At the HSE06 on r²SCAN geometries level, an O atom (bonded to 1 In, 2 Ga and 1 Zn; 3.38 Å from the defect) at an O vacancy holding one H (charge -1; as H on metal; the missing O was bonded to 2 Ga and 1 Zn; nearest metals In at 2.0 Å, In at 2.1 Å, In at 2.4 Å, Ga at 2.8 Å and Ga at 3.5 Å) in am-InGaZnO$_4$ (remark: such values missed their lab check; a learned potential made the glass; it may ionize in a larger cell; metals trap two of the electrons, and in HSE06 such forms are almost never as stable as charge +1) shows a quadrupole coupling C_Q of ¹⁷O of -2.28 MHz.